First-principles data

Within DFT-r2SCAN, the (10-1) surface plane of Y2Bi2O7 (P21, No. 4) (outermost layer O, subsurface Bi, from the bulk band edges) is found to have an electron affinity χ of 3.64 eV.

The (010) surface plane of Cs2Hg3I8·H2O (Cm, No. 8) (outermost layer HgI, subsurface I, from the bulk band edges) was studied in r2SCAN+rVV10, where its electron affinity χ equals 4.48 eV.

The (100) surface plane of high-pressure delta-vanadium(V) oxide (outermost layer O, subsurface V, from the bulk band edges) was studied in DFT-r2SCAN, where its electron affinity χ equals 7.36 eV. In the lab, V2O5 (Pmmn) shows an electron affinity of 6.46 eV.

Within DFT-HSE06, the (33-1) surface of Mg2CdTe3 (Cc) (ending in Mg2CdTe3 over Mg2CdTe3, from the bulk band edges) is found to have an electron affinity χ of 3.46 eV.

Within DFT-HSE06, the (110) surface of Sr2ZrTiO6 (I4/m) (ending in Sr2O2 over O, from the bulk band edges) is found to have an electron affinity χ of 0.71 eV.

Within DFT-r2SCAN, the (100) surface plane of La2MgZnS5 (Cmc21, No. 36) (outermost layer La2MgZnS5, subsurface La2MgZnS5, from the bulk band edges) is found to have an electron affinity χ of 3.54 eV.

The (101) surface plane of In2GeSe (I-42d, No. 122) (outermost layer a half layer of In, subsurface Ge, from the bulk band edges) was studied in DFT-HSE06, where its electron affinity χ equals 4.35 eV.

Within DFT-HSE06, the (121) surface of LaAlO3 (Imma) (ending in 2 O over O, from the bulk band edges) is found to have an electron affinity χ of 2.33 eV.